Computed values

At the HSE06 hybrid DFT level, KB<sub>3</sub>N<sub>2</sub>H<sub>12</sub> [Cmcm] shows a calculated bandgap energy of 6.72 eV. According to r2SCAN meta-GGA, Ca<sub>2</sub>CuN<sub>2</sub> [I4/mmm] has a V/N of 15.4 Å³/atom. At the r2SCAN meta-GGA level, Ca<sub>3</sub>PtAl<sub>3</sub>Si<sub>2</sub> [P-62m] shows a n(Pt 5d) per atom summed over filled states of 9.1, a centroid of the occupied Pt 5d PDOS (E<sub>F</sub> = 0) of -3.39 eV, a n(Al 3p) per atom summed over filled states of 2.4, a centroid of the occupied Al 3p PDOS (E<sub>F</sub> = 0) of -2.99 eV, a n(Si 3p) per atom summed over filled states of 3.6 and a centroid of the occupied Si 3p PDOS (E<sub>F</sub> = 0) of -1.92 eV. According to r2SCAN meta-GGA, CuNiSe<sub>4</sub> [P2<sub>1</sub>/c] has a net magnetic moment μ of 0.00 μB per atom. According to r2SCAN+rVV10, LiPdCl<sub>4</sub> [P-1] has a 11 component of the elastic stiffness tensor in Voigt notation of 66.7 GPa, a 12 component of the elastic stiffness tensor in Voigt notation of 12.9 GPa, a 13 component of the elastic stiffness tensor in Voigt notation of 11.9 GPa, a 22 component of the elastic stiffness tensor in Voigt notation of 53.5 GPa, a 23 component of the elastic stiffness tensor in Voigt notation of 8.8 GPa and a 33 component of the elastic stiffness tensor in Voigt notation of 29.3 GPa. When ZnF2 (P42/mnm) is measured, the band gap is 7.0 eV. According to HSE06 hybrid DFT, ZnF2 [P42/nmc] has a calculated bandgap energy of 6.32 eV. At the r2SCAN meta-GGA level, ScHf<sub>3</sub>Ir<sub>12</sub> [P4/mmm] shows a Fermi-level density of states of 0.84 per eV per atom. At the r2SCAN meta-GGA level, MnAl<sub>2</sub> [C2/c] shows a bulk modulus B<sub>0</sub> of 96 GPa.